Calculated properties

Task: estimate the DFT (r2SCAN) result for Li$_4$Mg$_3$O$_5$ [#166].
Answer: ρ$_{calc}$ 2.93 g cm⁻³, formation energy with respect to competing phases 27 meV per atom and atomisation energy per atom 4.59 eV atom⁻¹

Task: estimate the DFT (r2SCAN) result for Hf$_2$Si$_2$AsTe [#51].
Answer: ρ$_{calc}$ 8.91 g cm⁻³, formation energy with respect to competing phases 61 meV per atom, atomisation energy per atom 5.25 eV atom⁻¹ and density of states at the Fermi level 0.30 per eV per atom

Q: What does r2SCAN+rVV10 give for SrCdAs$_2$ [#62]?
A: The ρ$_{calc}$ is 5.83 g cm⁻³, the formation energy with respect to competing phases is 63 meV per atom, the atomisation energy per atom is 3.13 eV atom⁻¹ and the density of states at the Fermi level is 0.13 per eV per atom.

Task: estimate the r2SCAN+rVV10 result for BaSrSi$_2$N$_4$ [#61].
Answer: ρ$_{calc}$ 5.13 g cm⁻³, formation energy with respect to competing phases 68 meV per atom and atomisation energy per atom 5.51 eV atom⁻¹

Q: What does DFT (r2SCAN) give for Ba2Hf6N9 [P-31m]?
A: The ρ$_{calc}$ is 9.77 g cm⁻³, the formation energy with respect to competing phases is -11 meV per atom, the atomisation energy per atom is 6.77 eV atom⁻¹ and the density of states at the Fermi level is 0.11 per eV per atom.

Task: estimate the DFT (r2SCAN) result for Hf$_3$Cu$_4$Sn$_4$ [#121].
Answer: ρ$_{calc}$ 9.20 g cm⁻³, atomisation energy per atom 4.58 eV atom⁻¹ and density of states at the Fermi level 0.037 per eV per atom

Q: What does DFT (r2SCAN) give for Co$_2$Zr$_9$S$_6$ [#189]?
A: The ρ$_{calc}$ is 5.14 g cm⁻³, the formation energy with respect to competing phases is 159 meV per atom, the atomisation energy per atom is 5.84 eV atom⁻¹ and the density of states at the Fermi level is 0.46 per eV per atom.

Q: What does LAK give for SrCa$_2$P$_2$ [#164]?
A: The ρ$_{calc}$ is 2.64 g cm⁻³ and the formation energy with respect to competing phases is -51 meV per atom.

Q: What does DFT (r2SCAN) give for InB$_3$P$_4$ [#121]?
A: The ρ$_{calc}$ is 3.86 g cm⁻³, the formation energy with respect to competing phases is 324 meV per atom and the atomisation energy per atom is 4.45 eV atom⁻¹.

Task: estimate the DFT (r2SCAN) result for KLiTa$_4$Te$_3$ [#63].
Answer: ρ$_{calc}$ 8.66 g cm⁻³, formation energy with respect to competing phases 31 meV per atom, atomisation energy per atom 5.14 eV atom⁻¹ and density of states at the Fermi level 0.51 per eV per atom

Task: estimate the r2SCAN+rVV10 result for Y$_3$AsS$_3$ [#221].
Answer: ρ$_{calc}$ 4.19 g cm⁻³, formation energy with respect to competing phases 142 meV per atom and atomisation energy per atom 5.73 eV atom⁻¹

Task: estimate the HSEsol result for CaCd15Ge15SiAs32 [P1].
Answer: ρ$_{calc}$ 5.52 g cm⁻³

Q: What does r2SCAN+rVV10 give for ThHfO4 [C2/c]?
A: The ρ$_{calc}$ is 9.78 g cm⁻³ and the atomisation energy per atom is 8.07 eV atom⁻¹.

Q: What does r2SCAN+rVV10 give for Na$_3$Zn$_4$InF$_{12}$ [#146]?
A: The ρ$_{calc}$ is 4.62 g cm⁻³ and the atomisation energy per atom is 3.83 eV atom⁻¹.

Task: estimate the r2SCAN+U result for CdFe$_{16}$Ge$_7$O$_{32}$ [#215].
Answer: ρ$_{calc}$ 5.52 g cm⁻³, formation energy with respect to competing phases 20 meV per atom and density of states at the Fermi level 0.25 per eV per atom

Q: What does DFT (r2SCAN) give for In$_3$GaN$_4$ [#31]?
A: The ρ$_{calc}$ is 6.76 g cm⁻³, the formation energy with respect to competing phases is 15 meV per atom and the atomisation energy per atom is 3.86 eV atom⁻¹.

Task: estimate the DFT (r2SCAN) result for Sr$_7$ZnIr$_{16}$O$_{48}$ [#157].
Answer: ρ$_{calc}$ 7.47 g cm⁻³, formation energy with respect to competing phases 41 meV per atom and atomisation energy per atom 5.00 eV atom⁻¹

Task: estimate the DFT (r2SCAN) result for Th$_6$PtCd$_2$ [#189].
Answer: ρ$_{calc}$ 11.60 g cm⁻³, formation energy with respect to competing phases 32 meV per atom, atomisation energy per atom 5.16 eV atom⁻¹ and density of states at the Fermi level 1.14 per eV per atom

Q: What does DFT (r2SCAN) give for Bi2KTa4Ti2 [I4/mmm]?
A: The ρ$_{calc}$ is 10.86 g cm⁻³, the formation energy with respect to competing phases is 40 meV per atom, the atomisation energy per atom is 5.34 eV atom⁻¹ and the density of states at the Fermi level is 0.83 per eV per atom.

Task: estimate the DFT (r2SCAN) result for Cd3Be12PoTe14 [Imm2].
Answer: ρ$_{calc}$ 5.41 g cm⁻³, formation energy with respect to competing phases 42 meV per atom and atomisation energy per atom 3.19 eV atom⁻¹

Task: estimate the DFT (r2SCAN) result for Sc$_6$Al$_4$B$_9$ [#164].
Answer: ρ$_{calc}$ 3.33 g cm⁻³, atomisation energy per atom 5.63 eV atom⁻¹ and density of states at the Fermi level 0.346 per eV per atom

Q: What does r2SCAN+rVV10 give for Cs6Pb5InBr18 [P-1]?
A: The ρ$_{calc}$ is 4.82 g cm⁻³, the formation energy with respect to competing phases is 27 meV per atom and the atomisation energy per atom is 3.11 eV atom⁻¹.

Task: estimate the DFT (r2SCAN) result for La$_5$Se$_7$ [#12].
Answer: ρ$_{calc}$ 5.67 g cm⁻³, formation energy with respect to competing phases 22 meV per atom, atomisation energy per atom 5.42 eV atom⁻¹ and density of states at the Fermi level 0.16 per eV per atom

Q: What does DFT (r2SCAN) give for HfZrC2 [Fd-3m]?
A: The ρ$_{calc}$ is 9.54 g cm⁻³, the formation energy with respect to competing phases is 3 meV per atom, the atomisation energy per atom is 7.86 eV atom⁻¹ and the density of states at the Fermi level is 0.12 per eV per atom.

Q: What does DFT (r2SCAN) give for LiCuSb [#216]?
A: The ρ$_{calc}$ is 5.88 g cm⁻³, the atomisation energy per atom is 3.02 eV atom⁻¹ and the density of states at the Fermi level is 0.371 per eV per atom.

Q: What does DFT (r2SCAN) give for TiWO$_5$ [#12]?
A: The ρ$_{calc}$ is 5.69 g cm⁻³, the formation energy with respect to competing phases is 64 meV per atom and the atomisation energy per atom is 6.52 eV atom⁻¹.

Task: estimate the r2SCAN+rVV10 result for GeSi8C9 [P31m].
Answer: ρ$_{calc}$ 3.57 g cm⁻³, formation energy with respect to competing phases 43 meV per atom and atomisation energy per atom 6.47 eV atom⁻¹

Task: estimate the DFT (r2SCAN) result for InWMoO$_4$ [#1].
Answer: ρ$_{calc}$ 7.10 g cm⁻³, formation energy with respect to competing phases 122 meV per atom, atomisation energy per atom 5.60 eV atom⁻¹ and density of states at the Fermi level 0.07 per eV per atom

Q: What does DFT (r2SCAN) give for Sr2ThGe4O12 [P4/nbm]?
A: The ρ$_{calc}$ is 5.22 g cm⁻³, the formation energy with respect to competing phases is 17 meV per atom and the atomisation energy per atom is 5.66 eV atom⁻¹.

Q: What does DFT (r2SCAN) give for Ag$_{15}$HgMoO$_4$(AsO$_4$)(SO$_4$)$_2$Te$_4$ [#1]?
A: The ρ$_{calc}$ is 6.82 g cm⁻³ and the atomisation energy per atom is 3.58 eV atom⁻¹.

Task: estimate the DFT (r2SCAN) result for Ca$_3$Y$_2$SiS$_4$ [#12].
Answer: ρ$_{calc}$ 3.21 g cm⁻³, formation energy with respect to competing phases 121 meV per atom and atomisation energy per atom 5.11 eV atom⁻¹

Q: What does DFT (r2SCAN) give for NaAgAu$_2$Ti$_2$O$_6$ [#63]?
A: The ρ$_{calc}$ is 7.70 g cm⁻³, the formation energy with respect to competing phases is 14 meV per atom and the atomisation energy per atom is 5.08 eV atom⁻¹.